Computed values

Crystal; Space group; Case; Functional; Remark; Result
tantalum aluminum carbide (Ta₂AlC); P6₃/mmc, No. 194; Sn substitutional on Ta (Sn(Ta)); DFT (r2SCAN); not checked against measurements; defect formation energy of dissolved Sn, chemical potentials fixed by bulk Sn and bulk Ta 4.03 eV
CH₃NC(CH₃)O/Co(0001); -; -; rev-vdW-DF2; -; "closest N(ads)–Co(surf) contact 2.14 angstrom; closest O(ads)–Co(surf) contact 1.95 angstrom; longest C–N bond in the adsorbed species 1.47 angstrom; r(C–C) within the adsorbate 1.50 angstrom; intra-adsorbate C–O bond length 1.27 angstrom"
monoclinic gallium oxide; -; complex of a C substitutional on O and a Ca substitutional on Ga (C(O)–Ca(Ga)), charge 0, spin 1/2, on the O site with 3 Ga at a mean 1.91 Å and the Ga site with 6 O at a mean 2.00 Å, about C1 symmetry, nucleus: O with 1 C at 1.42 Å and 2 Ga at 1.91 to 2.18 Å, 1.42 Å from the atom with the most spin; hybrid DFT (HSE06); -; "¹⁷O HFC principal value A_ii (lowest in magnitude) 5.20 MHz; intermediate-magnitude principal value of the ¹⁷O hyperfine tensor 6.96 MHz; oxygen-17 hyperfine interaction tensor eigenvalue farthest from zero -64.5 MHz; core-polarization contribution to the ¹⁷O isotropic hyperfine coupling constant 18.7 MHz"
clean Y₂O₃(111), bixbyite (D5_3) structure; -; reaction YCl3(THF)* + THF(g) → YCl3(THF)2* at a top Y atom (originally bonded to 5 O), 1.94 nm² cell; r2SCAN+rVV10; "not checked against measurements; a state may be metastable"; ligand uptake energy (negative = exothermic) -0.59 eV
5 Ti(N(CH₃)₂)4(g) + 3 SiCl₄(g) → Ti₅Si₃(s) + 20 CH₃NCH₂(g) + 4 H₂(g) + 12 HCl(g); -; -; ωB97M(2) with measured sublimation enthalpies and rev-vdW-DF2's formation energy of the solid; the same calculation in ωB97M-V missed its lab check; reaction enthalpy at 298 K 31.54 eV
non-crystalline SiOCN with 11 atom % H (represented by Si₄₀O₄₀N₁₈C₁₀H₁₄); -; reaction Si-O + HCl → Si-Cl + H-O of one molecule with one Si-O bond, lowest found in a search over such bonds; PBE0-D3(BJ) on r2SCAN+rVV10 geometries; "the same calculation in r2SCAN+rVV10 missed its lab check on reaction energies; the glass is a bond-switching model"; reaction energy relative to the gas-phase molecule and the pristine glass (negative = exothermic) -0.35 eV
Cl/Ir(110) (single adatom); -; -; DFT (PBEsol); "the same calculation in r2SCAN+rVV10 missed its lab check on barriers; a lower route may have been missed"; E_a for hopping along the fast-diffusion direction 0.383 eV
amorphous In-Ga-Zn oxide (In:Ga:Zn = 2:1:3); -; "In atom (bonded to 5 O; to 6 O without the defect; 2.25 Å from the defect) at an O vacancy (charge 0; the missing O was bonded to 1 In, 1 Ga and 1 Zn; nearest metals Ga at 1.7 Å, Zn at 1.7 Å, In at 2.2 Å, In at 3.0 Å and Zn at 3.3 Å)"; DFT (r2SCAN); "such values missed their lab check, which had only other elements; a learned potential made the glass"; "¹¹⁵In C_Q 189 MHz; EFG asymmetry parameter η 0.88"
reaction Ru(acac)* + H* → Ru* + Hacac* on Al/Ru-terminated RuAl(110); -; Hacac: acetylacetone (enol), acac: acetylacetonate; harmonic transition-state theory on RPBE//rev-vdW-DF2; "the saddle is only one stage's, and another may be higher; a much lower path may exist; DFT didn't follow the whole path"; "log10 of the forward rate coefficient in s⁻¹ per surface site at 200 °C, for unit coverages of the reactants -8.3; log10 of the forward rate coefficient in s⁻¹ per surface site at 300 °C, for unit coverages of the reactants -4.6; log10 of the forward rate coefficient in s⁻¹ per surface site at 400 °C, for unit coverages of the reactants -2.0; log10 k_b (s⁻¹ per site, unit coverages) at 300 °C 4.3"
monoclinic hafnium oxide; P2₁/c, No. 14; complex of a W substitutional on Hf and an O-site vacancy (W(Hf)–V(O)), on the O site with 4 Hf neighbours at a mean 2.20 Å, net spin 1 μB at charge +1 and 2 μB at charge 0; HSE06 + one-dimensional multiphonon theory; "other routes probably dominate; such values missed their lab check badly, and real capture can be far faster"; "electron capture cross section by direct multiphonon emission at 300 K for the defect in charge state +1 2.3e-18 cm²; electron capture cross section by direct multiphonon emission at 150 K for the defect in charge state +1 1.2e-18 cm²; electron capture cross section by direct multiphonon emission at 450 K for the defect in charge state +1 6e-18 cm²; nonradiative electron capture coefficient at 300 K, direct multiphonon emission, for a center initially in charge state +1 2.1e-11 cm³/s; E_a of the electron capture cross section around 300 K, defect initially in charge state +1 0.05 eV"
amorphous Ga-Zn-O with Ga:Zn = 5:1; -; "O atom (bonded to 3 Ga; 3.94 Å from the defect) at an O vacancy with one H 2.9 Å away (charge -1; as H on metal; the missing O was bonded to 3 Ga; the metals nearest to the vacant site are Ga at 1.5 Å, Ga at 1.6 Å, Ga at 2.1 Å, Ga at 3.1 Å and Ga at 3.5 Å)"; DFT (r2SCAN); "not checked against measurements; a learned potential made the glass; metals trap two of the electrons; without the cell's charged background, about 0.2 eV higher per unit of positive charge; with the core hole its sign may differ"; "initial-state chemical shift of the O 1s binding energy from its mean in the defect-free film 0.48 eV; change in the atom's initial-state O 1s binding energy on introducing the defect -0.26 eV"
GaAlAs2 (P-4m2) with Be on 3.12% of the Ga sites (3.4×10²⁰ cm⁻³); -; ordered alloy, periodic array of neutral dopants, at the undoped r2SCAN lattice; DFT (r2SCAN); the same calculation in HSE06 missed its lab check; SOC correction to m*_opt for the undoped host with rigid bands filled to the same hole density 23 %